DFT results

TlCuO2 in R-3m / DFT-r2SCAN / incompressibility 107 GPa
TaAu2 in I4/mmm / DFT-r2SCAN / incompressibility 177 GPa